Calculations on Au at an interstitial site (Au_i) in ferroelectric orthorhombic ZrO2 with DD-RSH-CAM (remark: this charge state isn't settled) yield a distance between Au and its nearest neighbor O in the -4 charge state of 2.43 Å and a distance between Au and its nearest neighbor O in the -5 charge state of 2.47 Å.